formula  space group  system  method  result
Nb2MoPd  P4/mmm  -  HISS  N(E) within ~0.2 eV of EF 0.678 states/eV per atom; mean Fermi velocity ⟨vF⟩ 4.954 10⁵ m/s; modulus of rigidity (Hill average) 63.37 GPa; isotropic Young's modulus in the Voigt–Reuss–Hill (VRH) scheme 173.4 GPa; elastic stiffness c11 351.3 GPa; elastic stiffness c12 176.3 GPa
BaMgCu2P2  P-3m1  -1% biaxial strain in the (11-20) plane  r2SCAN+SOC  N(E) within ~0.2 eV of EF 0.076 states/eV per atom
CaSn4 intermetallic  I4/mmm, #139  -  r²SCAN  N(E) within ~0.2 eV of EF 0.511 states/eV per atom; direction-averaged Drude plasma frequency 4.861 eV; free-carrier plasma energy in the ab plane 3.939 eV; free-carrier plasma energy in the c direction 6.314 eV; direction-averaged ρλ 16.73 10⁻¹⁶ Ω m²; in-plane ρλ product 22.56 10⁻¹⁶ Ω m²
Ni2La2GeSi  P-6m2, #187  -  MGGAC  N(E) within ~0.2 eV of EF 0.930 states/eV per atom
Cu3Ir4Sn2  P-3m1  -  HISS  N(E) within ~0.2 eV of EF 0.380 states/eV per atom
LaPt2Mg2  P4/mmm  -  GGA-PBEsol  N(E) within ~0.2 eV of EF 0.517 states/eV per atom; direction-averaged Drude plasma frequency 4.537 eV; free-carrier plasma energy in the ab plane 4.806 eV; free-carrier plasma energy in the c direction 3.945 eV; direction-averaged ρλ 13.97 10⁻¹⁶ Ω m²; in-plane ρλ product 12.55 10⁻¹⁶ Ω m²
ZnRh2NiC  P4/mmm  -  LDA  N(E) within ~0.2 eV of EF 0.236 states/eV per atom
NbIn intermetallic  P21/m, #11  -  BLYP  N(E) within ~0.2 eV of EF 0.434 states/eV per atom; mean Fermi velocity ⟨vF⟩ 3.839 10⁵ m/s
HgScAu2Si2  P-6m2  +4.5% biaxial strain in the (0001) plane  LDA  N(E) within ~0.2 eV of EF 0.300 states/eV per atom; E(ε) − E(0) 39.75 meV per atom; average in-plane stress (tensile positive) 7.470 GPa
AlTi2SiGe  Imm2, #44  -  HSE  N(E) within ~0.2 eV of EF 0.352 states/eV per atom; modulus of rigidity (Hill average) 83.67 GPa; isotropic Young's modulus in the Voigt–Reuss–Hill (VRH) scheme 209.3 GPa; Voigt-Reuss-Hill Poisson ratio ν_VRH 0.251; polycrystalline longitudinal sound velocity 7.200 km/s; isotropic aggregate VS 4.154 km/s
AgMgSe2O6  C2/m, #12  -1.2% uniaxial strain along [100]  HSE12  N(E) within ~0.2 eV of EF 0.144 states/eV per atom; E(ε) − E(0) 0.213 meV per atom; axial stress under uniaxial loading (tensile positive) -0.366 GPa
Nb7Pt intermetallic  I4/mmm, #139  on the lattice of V7Pt  r2SCAN+SOC  N(E) within ~0.2 eV of EF 0.609 states/eV per atom
HfCo2Au intermetallic  P4/mmm, #123  -  LDA  N(E) within ~0.2 eV of EF 0.743 states/eV per atom; mean Fermi velocity ⟨vF⟩ 2.205 10⁵ m/s; degree of spin polarisation around EF -70.34 %; largest single-site spin moment (m_max) 0.507 μB
Ca2Pt3Ag intermetallic  R-3m, #166  -  HSE  N(E) within ~0.2 eV of EF 0.423 states/eV per atom; modulus of rigidity (Hill average) 47.82 GPa; isotropic Young's modulus in the Voigt–Reuss–Hill (VRH) scheme 126.1 GPa; elastic stiffness c11 200.0 GPa; elastic stiffness c12 83.55 GPa; elastic stiffness c13 75.30 GPa
La3Sb2Te  P-3m1, #164  -  PBEsol+SOC  N(E) within ~0.2 eV of EF 0.370 states/eV per atom
Ti3Zn2Si (titanium zinc silicide)  P4/mmm, #123  -  r2SCAN+SOC  N(E) within ~0.2 eV of EF 0.819 states/eV per atom